crystal  case  method  magnetization M [μB/atom]  experiment
L12 Mn3Ge  +1.2% uniaxial strain along [001]  r²SCAN+SOC  2.4  unstrained Mn3Ge (D0_22, I4/mmm): saturation moment per atom = 0.23 μB (298 K, composition Mn3.4Ge)